Calculations on Ga2NAs [#156] (+1% uniaxial strain along [11-20]) with DFT (PBE) yield a mean ε_trans of -0.263 %.